Calculated properties

[r2SCAN+rVV10] antipolar o-Hf0.5Zr0.5O2 (Pbca) with 6.25% Mg cation substitution compensated by 3.12% vacancies on the O sublattice, in-plane cell vectors of the polar phase's (001) plane scaled by +2% biaxial strain, own orientation of lowest energy, one special quasi-random Hf15Zr15Mg2O62 cell: effective coordination number of magnesium = 5.6, mean bond length of magnesium atoms = 2.138 angstrom, effective coordination number of hafnium = 6.7, mean bond length of hafnium atoms = 2.140 angstrom, effective coordination number of zirconium = 6.5, mean bond length of zirconium atoms = 2.149 angstrom